Cr replacing Mg (Cr<sub>Mg</sub>) in CaTi2O4-type Al<sub>2</sub>MgO<sub>4</sub> was studied in r2SCAN with HSE06 band edges, where its zero-phonon line for hole capture in charge state 0 equals 3.85 eV, its structural relaxation energy after a defect of charge 0 captures a hole equals 1.45 eV, its ⟨ħω⟩ (h⁺ capture, initial q = 0) equals 68 meV, its HR factor S, lower limit (h⁺ capture, charge state 0) equals 21.3, its classical barrier ΔE<sub>b</sub> for non-radiative hole capture in the 0 charge state equals 0.99 eV and its emission peak energy for radiative hole capture in charge state 0 equals 2.40 eV.